With r2SCAN meta-GGA, we obtain for Si incorporated on the As sublattice in BiSr5As2 (No. 69) (site fraction 1/8) a mean density of states in a window of roughly ±0.4 eV centred on EF of 0.297 states/eV per atom. With HSEsol, we obtain for CoCr15Mo4Sc4 (No. 160) a mean density of states in a window of roughly ±0.4 eV centred on EF of 0.554 states/eV per atom. With r2SCAN meta-GGA, we obtain for a neutral Ti vacancy in Zr3TiN4 (Cmmm) (32-atom cell) a mean density of states in a window of roughly ±0.4 eV centred on EF of 0.309 states/eV per atom. Calculations on N substituting for C in MgTi2C (R3m) (1 in 7) with BEEF-vdW yield a mean density of states in a window of roughly ±0.4 eV centred on EF of 0.744 states/eV per atom. Calculations on Ni5VAs (No. 123) with DFT (PBEsol) yield a mean density of states in a window of roughly ±0.4 eV centred on EF of 0.945 states/eV per atom, a spin polarization around the Fermi energy of 18.83 % and a maximum atom-resolved spin moment of 0.586 μB. With DFT (PBEsol), we obtain for Mo3WZr2 (No. 166) a mean density of states in a window of roughly ±0.4 eV centred on EF of 0.591 states/eV per atom. Calculations on neutral antisite Ge on the Pd sublattice (next to 4 Ge, 4 Ni, 4 Pd and 1 Si) in Ni2Pd2GeSi (No. 99) (24-atom supercell) with optB86b-vdW yield a mean density of states in a window of roughly ±0.4 eV centred on EF of 0.357 states/eV per atom. Calculations on Be incorporated on the Si sublattice in ε-FeSi-type NiSi (with 25% beryllium) with LDA (VWN) yield a mean density of states in a window of roughly ±0.4 eV centred on EF of 0.317 states/eV per atom. Calculations on Zn8Pd4Y (No. 12) with r2SCAN meta-GGA yield a mean density of states in a window of roughly ±0.4 eV centred on EF of 0.418 states/eV per atom. Calculations on neutral antisite Bi on the Ti sublattice (site 2 of 2) in BiInTi4N2 (No. 187) (32-atom supercell) with HSE06 hybrid DFT yield a mean density of states in a window of roughly ±0.4 eV centred on EF of 0.477 states/eV per atom. Calculations on Ti incorporated on the Pt sublattice in NiAs-type SnPt (No. 194) (site fraction 1/16) with r2SCAN-L yield a mean density of states in a window of roughly ±0.4 eV centred on EF of 0.420 states/eV per atom. Calculations on a neutral La interstitial in Ba3LaAg4 (P4/mmm) (32-atom cell) with vdW-DF-cx yield a mean density of states in a window of roughly ±0.4 eV centred on EF of 0.844 states/eV per atom. With DFT (PBEsol), we obtain for neutral antisite As on the Zr sublattice (14-fold site) in RhZr6As2 (No. 157) (27-atom supercell) a mean density of states in a window of roughly ±0.4 eV centred on EF of 0.712 states/eV per atom. Calculations on Ga incorporated on the In sublattice (site 1 of 2) in In3Te4 (No. 166) (site fraction 1/12) with optPBE-vdW yield a mean density of states in a window of roughly ±0.4 eV centred on EF of 0.307 states/eV per atom. With DFT-LDA, we obtain for NiAs-type ZrTe (P63/mmc) a mean density of states in a window of roughly ±0.4 eV centred on EF of 0.493 states/eV per atom. With DFT (PBEsol), we obtain for As substituting for Si (next to 1 C) in Si3C (P-3m1) (16.7% As) a mean density of states in a window of roughly ±0.4 eV centred on EF of 0.181 states/eV per atom.